Simulation summary

Zn$_2$Cd$_4$SeTe$_5$ [P1, #1], Ga-for-Cd substitution (site 3 of 4), sublattice concentration 1/8 by DFT (PBEsol) (remark: doubtful: the moment doesn't fit the electron count, so bands are partly filled on this k-mesh) → net spin moment of the cell 0.555 μB, largest spin moment on one atom 0.120 μB
ordered In$_{0.5}$Ga$_{0.5}$Se [P3m1, #156], neutral vacant Ga site (site 2 of 2), supercell of 32 atoms by DFT-LDA (remark: doubtful: the moment doesn't fit the electron count, so bands are partly filled on this k-mesh) → net spin moment of the cell 0.506 μB, largest spin moment on one atom 0.067 μB